DFT results

MoO2Br2 adsorbed on a full inhibitor layer of bis(dimethylamino)dimethylsilane (bound by SiMe2(NMe2)2 → SiC4H12N* + C2H6N*; 1.3 per nm²), less one molecule per cell, on bare W(110) (1.48 nm² cell) was studied in optB88-vdW//r2SCAN+rVV10 (remark: not checked against measurements), where its adsorption energy of the intact molecule, negative when bound equals -4.04 eV. Within transition-state theory on rev-vdW-DF2//r2SCAN+rVV10, the reaction [C5H4N]* + Mo(CO)6 → [C5H4N]Mo(CO)5* + CO at a full inhibitor layer of pyridine (bound by pyridine → C5H4N* + ½ H2; 4.5 per nm²) on bare TiN(100) (1.78 nm² cell, gas at 10 Pa) (remark: not checked against measurements; from a constrained structure, not a true saddle; its electronic state is in doubt; with estimated vibrations) is found to have a log10 of the forward rate constant from the adsorbed state (s⁻¹) at 250 °C of -42.8. Within transition-state theory on rev-vdW-DF2//r2SCAN+rVV10, the reaction [C5H8N]* + Hf(NMe2)4 → NMe2* + [C5H8N]Hf(NMe2)3* (Hf(NMe2)4 = tetrakis(dimethylamido)hafnium) at a full inhibitor layer of pentanenitrile (bound by BuCN → C5H8N* + ½ H2; 2.5 per nm²) on clean (0001) surface of ruthenium (1.57 nm² cell, gas at 10 Pa) (remark: not checked against measurements; a structure isn't fully relaxed; from a constrained structure, not a true saddle; the final products' energy is unknown; with estimated vibrations) is found to have a log₁₀ of the net reaction rate per surface site (s⁻¹) at 150 °C, side reactions ignored of -24.4, a log₁₀ of the net reaction rate per surface site (s⁻¹) at 250 °C, side reactions ignored of -21.0 and a log₁₀ of the net reaction rate per surface site (s⁻¹) at 350 °C, side reactions ignored of -18.7. The reaction O-H* + ZnEt2 → O-ZnEt* + C2H6 (ZnEt2 = diethylzinc) at a full inhibitor layer of (dimethylamino)trimethylsilane (bound by SiMe3(NMe2) + H* → SiC3H9* + C2H7N; 2.5 per nm²), less one molecule per cell, on amorphous HfO2 with 6.7×10¹⁴ OH/cm² (1.19 nm² cell, gas at 10 Pa) was studied in transition-state theory on r2SCAN+rVV10 (remark: not checked against measurements; one patch of a glass that a learned potential made; with estimated vibrations), where its log₁₀ of the net reaction rate per surface site (s⁻¹) at 150 °C, side reactions ignored equals 4.4, its log₁₀ of the net reaction rate per surface site (s⁻¹) at 250 °C, side reactions ignored equals 4.3 and its log₁₀ of the net reaction rate per surface site (s⁻¹) at 350 °C, side reactions ignored equals 4.2. Within transition-state theory on ωB97M-V//r2SCAN+rVV10, SiH2I2 adsorbed on a full inhibitor layer of (dimethylamino)trimethylsilane (bound by SiMe3(NMe2) + H* → SiC3H9* + C2H7N; 2.8 per nm²) on amorphous SiO2 with 4.1×10¹⁴ OH/cm² (1.45 nm² cell, gas at 10 Pa) (remark: not checked against measurements; one patch of a glass that a learned potential made; the slab has a lower form; with estimated vibrations) is found to have a lg θeq for molecular adsorption at 400 °C, with no reactions considered of -10.1. Within optB88-vdW//r2SCAN+rVV10, the reaction [C5H7O2]* + HfCp(OMe)3 → OMe* + [C5H7O2]Hf(C5H5)(OMe)2* (HfCp(OMe)3 = (cyclopentadienyl)trimethoxohafnium) at a full inhibitor layer of acetylacetone (enol) (bound by Hacac → C5H7O2* + ½ H2; 2.7 per nm²) on clean (111) surface of copper (1.48 nm² cell) (remark: not checked against measurements; a higher saddle may lie on the way; an unconfirmed saddle) is found to have an ETS relative to the separated reactants of 0.13 eV and an Ea from the adsorbed state of 0.95 eV. Within transition-state theory on rev-vdW-DF2//r2SCAN+rVV10, bis(ethylcyclopentadienyl)ruthenium adsorbed on a full inhibitor layer of pinacolborane (bound by HBpin + H* → BC6H12O2* + H2; 1.7 per nm²), less one molecule per cell, on amorphous Si3N4 surface with 4.3 NH2 nm⁻² and 4.3 NH nm⁻² (1.16 nm² cell, gas at 10 Pa) (remark: not checked against measurements; one patch of a glass that a learned potential made; the slab has a lower form; with estimated vibrations) is found to have a lg θeq for molecular adsorption at 250 °C, with no reactions considered of -5.1.